DFT results

Within r2SCAN-D4//ωB97X-D3(BJ), gas-phase negative ion formation via e⁻ + AlH(SiH3) → Al(SiH3)⁻ + H (remark: not checked against measurements) is found to have a thermodynamic threshold (T = 0 K) of 1.48 eV. the ionizing collision of an electron with a free AlCl(PH3) molecule producing Al(PH3) + Cl⁺ + 2e was studied in CCSD(T)//ωB97X-D3(BJ) (remark: not checked against measurements), where its thermodynamic threshold (T = 0 K) equals 17.88 eV. the gas-phase dissociative electron attachment e⁻ + Si(tBu)Cl3 → Si(tBu)Cl2⁻ + Cl was studied in r2SCAN-D4//ωB97X-D3(BJ) (remark: not checked against measurements), where its thermodynamic threshold (T = 0 K) equals 2.63 eV. Within ωB97M-V//ωB97X-D3(BJ), the reaction NbF3Cl2(g) + e⁻ → NbF2Cl2⁺(g) + F(g) + 2e⁻ (remark: not checked against measurements) is found to have a thermodynamic threshold (T = 0 K) of 12.92 eV. Within B2GP-PLYP-D3(BJ)//ωB97X-D3(BJ), the gas-phase dissociative electron attachment e⁻ + SiMe2(NEtMe) → SiMe(NEtMe) + CH3⁻ (remark: not checked against measurements) is found to have a thermodynamic threshold (T = 0 K) of 2.07 eV. the gas-phase dissociative electron attachment e⁻ + ZrCl4(PMe3) → ZrCl4⁻ + PMe3 was studied in PBE0-D3(BJ)//ωB97X-D3(BJ) (remark: not checked against measurements), where its thermodynamic threshold (T = 0 K) equals -0.47 eV. Within PBE0-D3(BJ)//ωB97X-D3(BJ), the gas-phase ion-pair formation e⁻ + C5F10O → i-C3F7⁻ + CF3CO⁺ + e⁻ (parent molecule: perfluoro(3-methyl-2-butanone)) (remark: not checked against measurements) is found to have a thermodynamic threshold (T = 0 K) of 9.46 eV. electron-impact ion-pair formation from gas-phase RhH(PF3) yielding RhH⁺ and PF3⁻ was studied in B2GP-PLYP-D3(BJ)//ωB97X-D3(BJ) (remark: not checked against measurements), where its thermodynamic threshold (T = 0 K) equals 11.16 eV. the gas-phase reaction e + IBr → Br⁺ + I + 2e was studied in CCSD(T)//ωB97X-D3(BJ) (remark: not checked against measurements), where its thermodynamic threshold (T = 0 K) equals 13.35 eV. Within ωB97M-V//ωB97X-D3(BJ), the reaction IrO2Cl2(g) + e⁻ → IrO2Cl⁺(g) + Cl(g) + 2e⁻ (remark: not checked against measurements) is found to have a thermodynamic threshold (T = 0 K) of 11.83 eV. the polar dissociation of an isolated SbF2 molecule to SbF⁺ and F⁻ by electron impact was studied in CCSD(T)//ωB97X-D3(BJ) (remark: not checked against measurements), where its thermodynamic threshold (T = 0 K) equals 9.76 eV. the gas-phase dissociative ionization e⁻ + MoCpCl → MoCp + Cl⁺ + 2 e⁻ was studied in CCSD(T)//ωB97X-D3(BJ) (remark: not checked against measurements), where its thermodynamic threshold (T = 0 K) equals 18.30 eV. the gas-phase ion-pair formation e⁻ + CoF2Cl → CoFCl⁺ + F⁻ + e⁻ was studied in CCSD(T)//ωB97X-D3(BJ) (remark: not checked against measurements), where its thermodynamic threshold (T = 0 K) equals 10.49 eV. the gas-phase dissociative ionization e⁻ + InMe3(PH3) → InMe2(PH3) + CH3⁺ + 2 e⁻ was studied in B2GP-PLYP-D3(BJ)//ωB97X-D3(BJ) (remark: not checked against measurements), where its thermodynamic threshold (T = 0 K) equals 12.50 eV. Within CCSD(T)//ωB97X-D3(BJ), gas-phase negative ion formation via e⁻ + ZnHBr → ZnH⁻ + Br (remark: not checked against measurements) is found to have a thermodynamic threshold (T = 0 K) of 3.29 eV. Within r2SCAN-D4//ωB97X-D3(BJ), the gas-phase dissociative electron attachment e⁻ + tBuCHO → (CH3)2CCHO⁻ + CH3 (parent molecule: 2,2-dimethylpropanal) (remark: not checked against measurements) is found to have a thermodynamic threshold (T = 0 K) of 1.43 eV. Within B2GP-PLYP-D3(BJ)//ωB97X-D3(BJ), the gas-phase dissociative electron attachment e⁻ + GeMe2F2 → GeMe2F⁻ + F (remark: not checked against measurements) is found to have a thermodynamic threshold (T = 0 K) of 4.03 eV. Within B2GP-PLYP-D3(BJ)//ωB97X-D3(BJ), the gas-phase dissociative ionization e⁻ + HfEt(NMe2)2 → HfEt(NMe2) + NMe2⁺ + 2 e⁻ (remark: not checked against measurements; the spin-orbit correction may lower a closed shell slightly too much; a ground state's spin is unsure; the ion is taken intact, though it has a lower isomer) is found to have a thermodynamic threshold (T = 0 K) of 12.69 eV. the gas-phase dissociative ionization e⁻ + CoF(CO)3 → Co(CO)3 + F⁺ + 2 e⁻ was studied in r2SCAN-D4//ωB97X-D3(BJ) (remark: not checked against measurements; a ground state's spin is unsure), where its thermodynamic threshold (T = 0 K) equals 21.66 eV. Within B2GP-PLYP-D3(BJ)//ωB97X-D3(BJ), the gas-phase dissociative electron attachment e⁻ + BCl(OtBu) → BCl⁻ + OtBu (remark: not checked against measurements) is found to have a thermodynamic threshold (T = 0 K) of 4.43 eV. the gas-phase dissociative electron attachment e⁻ + InMe2(dmae) → InMe2⁻ + dmae (dmae: 2-dimethylaminoethoxo) was studied in PBE0-D3(BJ)//ωB97X-D3(BJ) (remark: not checked against measurements), where its thermodynamic threshold (T = 0 K) equals 2.61 eV. the polar dissociation of an isolated ZrFCl molecule to ZrCl⁺ and F⁻ by electron impact was studied in CCSD(T)//ωB97X-D3(BJ) (remark: not checked against measurements), where its thermodynamic threshold (T = 0 K) equals 10.09 eV. Within B2GP-PLYP-D3(BJ)//ωB97X-D3(BJ), the gas-phase dissociative ionization e⁻ + TaF5(SMe2) → TaF4(SMe2)⁺ + F + 2 e⁻ (remark: not checked against measurements) is found to have a thermodynamic threshold (T = 0 K) of 12.56 eV. the gas-phase dissociative ionization e⁻ + SnMe2(NH2)2 → SnMe(NH2)2 + CH3⁺ + 2 e⁻ was studied in ωB97M-V//ωB97X-D3(BJ) (remark: not checked against measurements), where its thermodynamic threshold (T = 0 K) equals 12.59 eV.